Calculations on the point defect V$_{\mathrm{N}}^{0}$ in ordered Ta$_{0.5}$Nb$_{0.5}$N (P$\bar{6}$m2) (36-site supercell, all Δμ = 0 relative to the elemental phases) with PBE (remark: doubtful: it includes the strain energy of another functional's geometry) yield an E$_f$ of 2.66 eV.